Computed values

gaseous CrO2Et2, name: diethyldioxochromium by CCSD(T)//ωB97X-D3(BJ) (remark: not checked against measurements; a large triples correction; spin-contaminated) -> adiabatic ionisation potential (AIP) for forming the rearranged cation 8.10 eV
gaseous SbCl2(OtBu), name: (tert-butoxo)dichloroantimony by PBE0-D3(BJ)//ωB97X-D3(BJ) (remark: not checked against measurements; the ion is at best metastable) -> adiabatic ionization energy (AIE) 9.18 eV
gaseous [ZnCl2]2, name: zinc dichloride dimer by r2SCAN-D4//ωB97X-D3(BJ) (remark: not checked against measurements; this method's vertical and adiabatic electronic energies are in an impossible order, so at least one is poor) -> adiabatic ionization energy (AIE) 10.50 eV
gaseous TiCl2(dmp), name: dichloro(3-dimethylaminopropyl)titanium by ωB97M-V//ωB97X-D3(BJ) (remark: not checked against measurements) -> adiabatic ionization energy (AIE) 6.69 eV
gaseous NbF4(PMe3), name: tetrafluoro(trimethylphosphine)niobium by ωB97M-V//ωB97X-D3(BJ) (remark: not checked against measurements) -> adiabatic ionization energy (AIE) 6.72 eV
gaseous Ti(NHtBu)(OMe)2, name: (tert-butylamido)dimethoxotitanium by ωB97M-V//ωB97X-D3(BJ) (remark: not checked against measurements) -> adiabatic ionization energy (AIE) 6.36 eV
gaseous PCl(NiPr2), name: chloro(diisopropylamido)phosphorus by ωB97M-V//ωB97X-D3(BJ) (remark: not checked against measurements) -> adiabatic ionization energy (AIE) 6.29 eV
gaseous SbCl2(OiPr), name: dichloro(isopropoxo)antimony by CCSD(T)//ωB97X-D3(BJ) (remark: not checked against measurements; the ion is at best metastable) -> adiabatic ionization energy (AIE) 9.69 eV